DFT results

HSE06 gives an N vacancy with added H near the interface of Si3N4 on the polar faces of GaN (1.4 Å into the GaN from interface 1, the Ga face, (0001), of GaN against Si3N4) (remark: one site in one model; the passivant doesn't stay bonded at the defect; the defect moves or rebonds away from this site; its depth differs with its charge; this method missed its lab check) an isotropic 69Ga hyperfine splitting constant of the atom bearing the most spin density, in the -1 charge state of 2821.8 MHz.
HSE06 predicts that an As vacancy close to the interface between Al<sub>2</sub>O<sub>3</sub> and the As-terminated GaAs(001) surface (6.5 Å into the GaAs from interface 1, the upper As-terminated (001) face of GaAs against Al2O3, at a site bonded to 4 Ga) (remark: one site in one model; this method missed its lab check) has an isotropic 69Ga hyperfine splitting constant of the atom bearing the most spin density, in the +2 charge state of 725.7 MHz.
HSE06 predicts that an O vacancy near the HfO<sub>2</sub>/Ga-terminated GaAs(001) interface (0.4 Å into the amorphous HfO2 from interface 2, the lower cation-terminated (001) face of GaAs against HfO2, at a site bonded to 2 Ga + 1 Hf) (remark: one site in one model; this method missed its lab check) has an isotropic 69Ga hyperfine splitting constant of the atom bearing the most spin density, in the +1 charge state of 541.4 MHz.
HSE06 predicts that Si on Ga's site with added H near the interface of Al2O3 on GaN(0001) (6.1 Å into the GaN from interface 1, the Ga face, (0001), of GaN against Al2O3) (remark: one site in one model; the passivant doesn't stay bonded at the defect; this method missed its lab check) has an isotropic 69Ga hyperfine splitting constant of the atom bearing the most spin density, in the +1 charge state of 1860.2 MHz.
HSE06 predicts that V_O–2H complex near the interface of a-SiO<sub>2</sub> on a-InGaZnO<sub>4</sub> (2.2 Å into the amorphous InGaZnO4 from interface 2) (remark: one site in one model; the passivant doesn't stay bonded at the defect; this method missed its lab check) has an isotropic 69Ga hyperfine splitting constant of the atom bearing the most spin density, in the +3 charge state of 2067.7 MHz.